Calculated properties

F-43m phase of BP with Si-for-P substitution at 6.25% of the P positions (doping level 2.7×10²¹ cm⁻³), periodic doping, neutral charge state, lattice vectors held at pristine r2SCAN values, -43m symmetry at the dopant by r2SCAN meta-GGA (remark: not checked against measurements) -> mean Si nearest-neighbour bond length 2.015 angstrom, Si off-center displacement 0.00 angstrom, mean undoped-host bond length at the substitution site 1.964 angstrom